First-principles data

| formula | symmetry | functional | result |
|---|---|---|---|
| Fe2AlB2 | Cmmm | DFT (r2SCAN) | rms vibrational amplitude of B in the a direction at 298 K 0.057 Å; root mean square displacement (RMSD) of B along the crystallographic b axis at 298 K 0.064 Å; u$_{rms}$,∥c(B, 298 K) 0.065 Å |
| orthorhombic Bi$_2$GeO$_5$ | Cmc2$_1$ | DFT (r2SCAN) | rms vibrational amplitude of O in the a direction at 298 K 0.114 Å; root mean square displacement (RMSD) of O along the crystallographic b axis at 298 K 0.107 Å; u$_{rms}$,∥c(O, 298 K) 0.103 Å |
| NaSm3GeS7 | P63 | DFT (r2SCAN) | u$_{rms}$,∥c(S, 298 K) 0.090 Å; square root of the mean-square displacement (MSD) of S along an axis normal to c at 298 K 0.088 Å |
| BaMnO2Se | Cmcm | DFT (r2SCAN) | rms vibrational amplitude of Ba in the a direction at 298 K 0.083 Å; root mean square displacement (RMSD) of Ba along the crystallographic b axis at 298 K 0.121 Å; u$_{rms}$,∥c(Ba, 298 K) 0.112 Å; rms vibrational amplitude of Mn in the a direction at 298 K 0.075 Å; root mean square displacement (RMSD) of Mn along the crystallographic b axis at 298 K 0.108 Å; u$_{rms}$,∥c(Mn, 298 K) 0.076 Å |
| monoclinic Ca$_2$CdTeO$_6$ | P2$_1$/c | DFT (r2SCAN) | rms vibrational amplitude of Te in the a direction at 298 K 0.059 Å; root mean square displacement (RMSD) of Te along the crystallographic b axis at 298 K 0.056 Å; u$_{rms}$,∥c(Te, 298 K) 0.059 Å; rms vibrational amplitude of O in the a direction at 298 K 0.092 Å; root mean square displacement (RMSD) of O along the crystallographic b axis at 298 K 0.089 Å; u$_{rms}$,∥c(O, 298 K) 0.096 Å |
| CuCd2GaTe4 | I-42m | r2SCAN+rVV10 | u$_{rms}$,∥c(Cu, 298 K) 0.144 Å; square root of the mean-square displacement (MSD) of Cu along an axis normal to c at 298 K 0.143 Å; u$_{rms}$,∥c(Cd, 298 K) 0.135 Å; square root of the mean-square displacement (MSD) of Cd along an axis normal to c at 298 K 0.144 Å; u$_{rms}$,∥c(Ga, 298 K) 0.118 Å; square root of the mean-square displacement (MSD) of Ga along an axis normal to c at 298 K 0.119 Å |
| defect chalcopyrite HgAl$_2$Te$_4$ | - | r2SCAN+rVV10 | u$_{rms}$,∥c(Hg, 298 K) 0.155 Å; square root of the mean-square displacement (MSD) of Hg along an axis normal to c at 298 K 0.147 Å; u$_{rms}$,∥c(Al, 298 K) 0.113 Å; square root of the mean-square displacement (MSD) of Al along an axis normal to c at 298 K 0.119 Å; u$_{rms}$,∥c(Te, 298 K) 0.116 Å; square root of the mean-square displacement (MSD) of Te along an axis normal to c at 298 K 0.117 Å |
| CaSi2B2O8 | Pnma | DFT (r2SCAN) | rms vibrational amplitude of Ca in the a direction at 298 K 0.086 Å; root mean square displacement (RMSD) of Ca along the crystallographic b axis at 298 K 0.082 Å; u$_{rms}$,∥c(Ca, 298 K) 0.078 Å; rms vibrational amplitude of Si in the a direction at 298 K 0.062 Å; root mean square displacement (RMSD) of Si along the crystallographic b axis at 298 K 0.058 Å; u$_{rms}$,∥c(Si, 298 K) 0.056 Å |
| tetragonal Ba$_3$FeSbO$_7$ | I4mm | r2SCAN+U | u$_{rms}$,∥c(Ba, 298 K) 0.076 Å; square root of the mean-square displacement (MSD) of Ba along an axis normal to c at 298 K 0.078 Å; u$_{rms}$,∥c(Fe, 298 K) 0.080 Å; square root of the mean-square displacement (MSD) of Fe along an axis normal to c at 298 K 0.066 Å; u$_{rms}$,∥c(Sb, 298 K) 0.061 Å; square root of the mean-square displacement (MSD) of Sb along an axis normal to c at 298 K 0.052 Å |
| GdCu2O4 | C2/c | DFT (r2SCAN) | rms vibrational amplitude of Gd in the a direction at 298 K 0.066 Å; root mean square displacement (RMSD) of Gd along the crystallographic b axis at 298 K 0.060 Å; u$_{rms}$,∥c(Gd, 298 K) 0.066 Å; rms vibrational amplitude of Cu in the a direction at 298 K 0.071 Å; root mean square displacement (RMSD) of Cu along the crystallographic b axis at 298 K 0.058 Å; u$_{rms}$,∥c(Cu, 298 K) 0.071 Å |
| rhombohedral RbBiS$_2$ | R$\bar{3}$m | r2SCAN+rVV10 | u$_{rms}$,∥c(Rb, 298 K) 0.119 Å; square root of the mean-square displacement (MSD) of Rb along an axis normal to c at 298 K 0.136 Å; u$_{rms}$,∥c(Bi, 298 K) 0.116 Å; square root of the mean-square displacement (MSD) of Bi along an axis normal to c at 298 K 0.112 Å; u$_{rms}$,∥c(S, 298 K) 0.104 Å; square root of the mean-square displacement (MSD) of S along an axis normal to c at 298 K 0.114 Å |
| rhombohedral KFe$_3$(SO$_4$)$_2$(OH)$_6$ | R$\bar{3}$m | r2SCAN+U | u$_{rms}$,∥c(S, 298 K) 0.071 Å; square root of the mean-square displacement (MSD) of S along an axis normal to c at 298 K 0.085 Å; u$_{rms}$,∥c(O, 298 K) 0.100 Å; square root of the mean-square displacement (MSD) of O along an axis normal to c at 298 K 0.102 Å |
| orthorhombic Sc$_3$As$_2$S | Immm | DFT (r2SCAN) | rms vibrational amplitude of S in the a direction at 298 K 0.076 Å; root mean square displacement (RMSD) of S along the crystallographic b axis at 298 K 0.076 Å; u$_{rms}$,∥c(S, 298 K) 0.075 Å |
| tetragonal Ag$_3$Hg$_2$In$_3$Te$_8$ | P$\bar{4}$ | r2SCAN+rVV10 | u$_{rms}$,∥c(Ag, 298 K) 0.184 Å; square root of the mean-square displacement (MSD) of Ag along an axis normal to c at 298 K 0.190 Å; u$_{rms}$,∥c(Hg, 298 K) 0.208 Å; square root of the mean-square displacement (MSD) of Hg along an axis normal to c at 298 K 0.196 Å; u$_{rms}$,∥c(In, 298 K) 0.135 Å; square root of the mean-square displacement (MSD) of In along an axis normal to c at 298 K 0.140 Å |
| rhombohedral K$_3$(CO$_3$)F | R$\bar{3}$c | DFT (r2SCAN) | u$_{rms}$,∥c(K, 298 K) 0.148 Å; square root of the mean-square displacement (MSD) of K along an axis normal to c at 298 K 0.138 Å; u$_{rms}$,∥c(C, 298 K) 0.116 Å; square root of the mean-square displacement (MSD) of C along an axis normal to c at 298 K 0.124 Å; u$_{rms}$,∥c(O, 298 K) 0.189 Å; square root of the mean-square displacement (MSD) of O along an axis normal to c at 298 K 0.134 Å |
| trigonal Mg$_2$Al$_2$Se$_4$S | P$\bar{3}$m1 | r2SCAN+rVV10 | u$_{rms}$,∥c(S, 298 K) 0.098 Å; square root of the mean-square displacement (MSD) of S along an axis normal to c at 298 K 0.098 Å |
| tetragonal BaHCl | P4/nmm | DFT (r2SCAN) | u$_{rms}$,∥c(Ba, 298 K) 0.113 Å; square root of the mean-square displacement (MSD) of Ba along an axis normal to c at 298 K 0.099 Å; u$_{rms}$,∥c(H, 298 K) 0.167 Å; square root of the mean-square displacement (MSD) of H along an axis normal to c at 298 K 0.167 Å; u$_{rms}$,∥c(Cl, 298 K) 0.131 Å; square root of the mean-square displacement (MSD) of Cl along an axis normal to c at 298 K 0.125 Å |
| rhombohedral PbNiF$_6$ | R$\bar{3}$ | r2SCAN+U | u$_{rms}$,∥c(Pb, 298 K) 0.084 Å; square root of the mean-square displacement (MSD) of Pb along an axis normal to c at 298 K 0.091 Å; u$_{rms}$,∥c(Ni, 298 K) 0.086 Å; square root of the mean-square displacement (MSD) of Ni along an axis normal to c at 298 K 0.094 Å; u$_{rms}$,∥c(F, 298 K) 0.127 Å; square root of the mean-square displacement (MSD) of F along an axis normal to c at 298 K 0.120 Å |
| monoclinic Cs$_2$La$_2$CeS$_6$ | C2/m | r2SCAN+rVV10 | rms vibrational amplitude of Cs in the a direction at 298 K 0.168 Å; root mean square displacement (RMSD) of Cs along the crystallographic b axis at 298 K 0.170 Å; u$_{rms}$,∥c(Cs, 298 K) 0.126 Å; rms vibrational amplitude of La in the a direction at 298 K 0.091 Å; root mean square displacement (RMSD) of La along the crystallographic b axis at 298 K 0.090 Å; u$_{rms}$,∥c(La, 298 K) 0.129 Å |
| CrZrO4 | P2/c | r2SCAN+U | rms vibrational amplitude of Cr in the a direction at 298 K 0.052 Å; root mean square displacement (RMSD) of Cr along the crystallographic b axis at 298 K 0.054 Å; u$_{rms}$,∥c(Cr, 298 K) 0.064 Å; rms vibrational amplitude of Zr in the a direction at 298 K 0.062 Å; root mean square displacement (RMSD) of Zr along the crystallographic b axis at 298 K 0.056 Å; u$_{rms}$,∥c(Zr, 298 K) 0.058 Å |
| orthorhombic BaRhF$_5$ | P2$_1$2$_1$2$_1$ | DFT (r2SCAN) | rms vibrational amplitude of Ba in the a direction at 298 K 0.104 Å; root mean square displacement (RMSD) of Ba along the crystallographic b axis at 298 K 0.100 Å; u$_{rms}$,∥c(Ba, 298 K) 0.096 Å; rms vibrational amplitude of Rh in the a direction at 298 K 0.085 Å; root mean square displacement (RMSD) of Rh along the crystallographic b axis at 298 K 0.083 Å; u$_{rms}$,∥c(Rh, 298 K) 0.078 Å |
| tetragonal Ga$_2$Se$_5$ | I4/m | r2SCAN+rVV10 | u$_{rms}$,∥c(Ga, 298 K) 0.085 Å; square root of the mean-square displacement (MSD) of Ga along an axis normal to c at 298 K 0.114 Å; u$_{rms}$,∥c(Se, 298 K) 0.097 Å; square root of the mean-square displacement (MSD) of Se along an axis normal to c at 298 K 0.109 Å |
| tetragonal LaYV$_2$O$_8$ | I$\bar{4}$m2 | DFT (r2SCAN) | u$_{rms}$,∥c(La, 298 K) 0.062 Å; square root of the mean-square displacement (MSD) of La along an axis normal to c at 298 K 0.077 Å; u$_{rms}$,∥c(Y, 298 K) 0.069 Å; square root of the mean-square displacement (MSD) of Y along an axis normal to c at 298 K 0.079 Å; u$_{rms}$,∥c(V, 298 K) 0.061 Å; square root of the mean-square displacement (MSD) of V along an axis normal to c at 298 K 0.077 Å |
| Mg2ScTaO6 | R3 | DFT (r2SCAN) | u$_{rms}$,∥c(O, 298 K) 0.074 Å; square root of the mean-square displacement (MSD) of O along an axis normal to c at 298 K 0.070 Å |